Computed values

C1 N4 Nb3 Ta2 (Cm) by PBE+rVV10L -> density of electronic states g(E) within roughly 0.2 eV on either side of the Fermi level 0.324 states/eV per atom